First-principles data

InGaZnO4 (amorphous, quench rate = 3 K/ps), O atom (bonded to 1 In, 1 Ga and 2 Zn; 3.73 Å from the defect) at an O vacancy (charge 0; the missing O was bonded to 1 In, 1 Ga and 2 Zn; nearest metals Ga at 1.6 Å, Zn at 1.9 Å, Zn at 2.5 Å, In at 2.5 Å and Ga at 3.5 Å) by HSE06 on r2SCAN geometries (remark: such values missed their lab check; a learned potential made the glass) -> ¹⁷O quadrupole coupling C_Q (eQV_zz/h) 2.40 MHz